La$_5$P$_4$S (C2/m, #12), Se$_{P}$ center (site 1 of 2), 1 in 12
functional: DFT-PBEsol
density of states N(E) averaged over approximately E$_F$ ± 0.4 eV: 0.278 states/eV per atom

Zr$_4$GeC$_2$S (P$\bar{6}$m2, #187), (11$\bar{2}$0) face, 6.7 Å film
functional: WC
WF: 2.62 eV